Computed values

compound  space group  system  functional  remark  result  lab value
Suzuki-type Li6MgCl8  Fm-3m  neutral Cl vacancy (6-fold site), 30-atom host supercell, chemical potentials taken from the elemental phases  MACE-MPA-0+D3(BJ) (machine-learned potential)  -  defect formation energy 3.69 eV  -
CrVO3  R3c  neutral vanadium vacancy, 40-atom host supercell, chemical potentials taken from the elemental phases  GGA-PBEsol  -  defect formation energy 3.27 eV  -
cubic perovskite RbVF3  -  W replacing vanadium, 1 in every 8 substituted  GGA-PBEsol  -  cell spin magnetic moment 0.926 μB; max. atomic spin moment ms 2.551 μB  -
NaAgAu2F8  I422  -  GGA-PBEsol  -  εs 6.0  -
TiSiO4(001) surface  P2_1  film thickness 4.8 Å  GGA-PBEsol  -  computed bandgap 1.02 eV  -
BiSbTe3  P2/m  -  PET-OMat-S+D3(BJ) (machine-learned potential)  -  bulk modulus B0 36 GPa  -
TiAl3  C2/m  neutral Al vacancy (next to 12 Al), 24-atom host supercell  GGA-PBEsol  -  density of states N(E) averaged over approximately EF ± 0.4 eV 0.633 states/eV per atom  -
ordered W0.5Mo0.5STe  Pm  2D sheet, 1-layer slab  LDA  -  density of states N(E) averaged over approximately EF ± 0.2 eV 0.346 states/eV per atom  -
In2GaP3(100) surface  Imm2  film thickness 4.0 Å  SevenNet-0 (machine-learned potential)  -  surface energy per unit area 0.49 J/m^2  -
Au3Zn  Pm-3m  (111) surface, 11.6 Å film  LDA  doubtful: it includes the strain energy of another functional's geometry  surface energy per unit area 1.32 J/m^2  -
IrPdGe2  Pmc21  (010) surface, 6.2 Å film  GGA-PBEsol  -  density of states N(E) averaged over approximately EF ± 0.2 eV 0.317 states/eV per atom  -
zinc-blende CdS(110) surface  F-43m  film thickness 4.2 Å  LDA  -  ionization energy 6.02 eV  CdS (phase not stated): ionisation energy = 6.7 eV (single crystal, (110) face, 1x1 surface)
Ta6C2N(11-20) surface  P312  film thickness 8.1 Å  r²SCAN  -  surface energy per unit area 3.69 J/m^2  -
theta-Al2O3  C2/m  (110) surface, 8.6 Å film  GGA-PBE  -  mean distance to the closest neighbouring atom 1.779 Å; separation of the film's two opposite outermost atomic planes 7.907 Å; minimum distance between any two atoms 1.738 Å  -
CdSn2O3(100) surface  C2/m  film thickness 13.7 Å  vdW-DF-C09  -  conduction band minimum below the vacuum level 2.93 eV  -
TiSnSe4  C2/m  2D sheet, 2L  LDA  -  work function φ 5.86 eV  -